[r2SCAN+rVV10] HoTe3 (holmium tritelluride) (Cmcm): reflectance at 450 nm = 27 %, reflectance at 550 nm = 48 %, reflectance at 633 nm = 65 %, reflectance at 650 nm = 65 %
[r2SCAN] SrLaPdPt (Amm2): reflectance at 450 nm = 48 %, reflectance at 550 nm = 41 %, reflectance at 633 nm = 46 %, reflectance at 650 nm = 47 %